Simulation summary

Calculations on VB3 [Amm2] with r2SCAN meta-GGA yield a mean interband ε2 from 800 to 2500 nm of 47.

With r²SCAN+U, we obtain for Ba3Fe2ZrO9 [P-3m1] a shear modulus of 90.3 GPa, a Young's modulus of 225 GPa, a Poisson ratio of 0.25, a density of 6.38 g/cm³, a hydrostatic bulk modulus of 150 GPa and a universal anisotropy index of 0.20.

Calculations on HfV4W [F-43m] with r2SCAN meta-GGA yield an interband ε2 (0.5 eV) of 53, an interband ε2 (0.75 eV) of 49, an interband ε2 (1 eV) of 40, an interband ε2 (1.25 eV) of 34, an interband ε2 (1.5 eV) of 37 and an interband ε2 (2 eV) of 41.

With r2SCAN meta-GGA, we obtain for L21 Mn2VSi a permittivity at 633 nm (ε1) of 27 and a permittivity at 633 nm (ε2) of 35.

With r²SCAN+U shifted to the HSE06 gap, we obtain for ZnMn2(PO4)2·H2O [P21/c] a refractive index at 589 nm (nearly perpendicular to the bc plane) of 1.67, a refractive index at 589 nm (along b) of 1.69 and a refractive index at 589 nm (at 5° from c) of 1.70.

Calculations on Ba2Bi2S5 [C2/m] with r²SCAN shifted to the HSE06 gap + spin-orbit coupling yield a refractive index at 589 nm (along b) of 3.48, a refractive index at 589 nm (at 59° from a) of 3.27 and a refractive index at 589 nm (at 24° from c) of 3.80.

With r2SCAN meta-GGA, we obtain for CaRh3GaGe [P-6m2] an energy of formation of -0.73 eV per atom.

With r2SCAN meta-GGA, we obtain for NaHgIn [P-6m2] an absorption of a small sphere in water (400 to 700 nm) of 20 μm²/μm³ and an absorption of a small sphere in water (700 to 1350 nm) of 2.0 μm²/μm³.